Simulation summary

Crystal & System & Functional & Remark & Smallest-magnitude principal value of the ¹⁷O hyperfine tensor [MHz] & Intermediate-magnitude principal value of the ¹⁷O hyperfine tensor [MHz] & Oxygen-17 hyperfine interaction tensor eigenvalue farthest from zero [MHz] & A$_{iso}$^core(¹⁷O) [MHz] \\
\hline
m-HfO$_{2}$ & Si-on-Hf substitution complexed with a S-on-O substitution, charge -1, spin 1/2, on the O site with 4 Hf at a mean 2.20 Å, about C1 symmetry, nucleus: O with 1 Si at 1.70 Å and 2 Hf at 2.12 to 2.13 Å, 1.7 Å from the atom with the most spin & DFT-HSE06 & this charge is never the stable one & -49.7 & -50.8 & -71.4 & 4.43 \\